| Formula | Space group | Method | Result |
|---|---|---|---|
| SnAgTlFCl<sub>5</sub> | Imm2 | PBEsol | calculated density 4.071 g/cm3; average distance from each atom to its closest neighbor 2.428 Å; unit-cell parameter a 7.010 Å; lattice parameter b 7.310 Å; c-axis lattice parameter 9.984 Å; average distance between Tl and its 12 nearest neighbours 3.508 Å |
| Hf4Cu4Sn2Si2AsP3 | Fmm2 | r2SCAN | calculated density 9.127 g/cm3; average distance from each atom to its closest neighbor 2.561 Å; unit-cell parameter a 7.394 Å; lattice parameter b 7.394 Å; c-axis lattice parameter 19.03 Å; average distance between As and its 8 nearest neighbours 2.636 Å |
| Zn4SSePoTe | I-4 | PBEsol | calculated density 5.923 g/cm3; average distance from each atom to its closest neighbor 2.451 Å; unit-cell parameter a 5.845 Å; c-axis lattice parameter 11.64 Å; average distance between Te and its 4 nearest neighbours 2.597 Å; average distance between Po and its 4 nearest neighbours 2.664 Å |
| ZrRu<sub>2</sub>Ge<sub>2</sub> (zirconium ruthenium germanide) | I4/mmm | r2SCAN | calculated density 8.775 g/cm3; average distance from each atom to its closest neighbor 2.552 Å; unit-cell parameter a 4.161 Å; c-axis lattice parameter 9.589 Å; average distance between Ge and its 5 nearest neighbours 2.400 Å |
| Sr<sub>4</sub>PSbCl<sub>2</sub> | P2/m | HSE06 | calculated density 3.630 g/cm3; average distance from each atom to its closest neighbor 3.112 Å; unit-cell parameter a 7.672 Å; lattice parameter b 4.578 Å; c-axis lattice parameter 7.994 Å; lattice angle β of the conventional cell 110.7 degrees |
| Mg<sub>4</sub>Pt<sub>2</sub>Ag<sub>5</sub>Pd intermetallic | Cm | r2SCAN | calculated density 9.377 g/cm3; average distance from each atom to its closest neighbor 2.773 Å; unit-cell parameter a 7.881 Å; lattice parameter b 8.268 Å; c-axis lattice parameter 6.472 Å; lattice angle β of the conventional cell 107.9 degrees |
| Zr<sub>2</sub>TiCo<sub>6</sub>P<sub>6</sub> (zirconium titanium cobalt phosphide) | Fmmm | r2SCAN | calculated density 6.862 g/cm3; average distance from each atom to its closest neighbor 2.308 Å; unit-cell parameter a 5.195 Å; lattice parameter b 9.206 Å; c-axis lattice parameter 15.58 Å; average distance between Zr and its 16 nearest neighbours 2.891 Å |
| ordered CaAl<sub>1.5</sub>Ga<sub>2.5</sub> | C222 | PBEsol | calculated density 4.341 g/cm3; average distance from each atom to its closest neighbor 2.660 Å; unit-cell parameter a 5.990 Å; lattice parameter b 10.88 Å; c-axis lattice parameter 5.985 Å; average distance between Al and its 4 nearest neighbours 2.588 Å |